Calculated properties

Q: What does rev-vdW-DF2 give for S at the Se position paired with a vacancy of Se across the layer in a free-standing 2H-WSe2 monolayer (remark: not checked against measurements)?
A: The binding energy (positive if they attract) (between neutral defects) is 0.07 eV.

Q: What does HSE give for H_ad–Sn_Mo complex, free-standing 2H-phase MoS2 single layer (remark: not checked against measurements)?
A: The binding energy (positive if they attract) (between neutral defects) is 1.66 eV.